Simulation summary

At the HSE06@PBE level, ordered Sn0.5Ge0.5Se (Pmc2_1) shows a calculated smallest direct gap of 1.445 eV.
According to CHGNet 0.3.0 (machine-learned potential), As3Ga2In (I-4m2) (biaxially strained by +0.8% in the (001) plane) has a volume of 25.8 Å³/atom.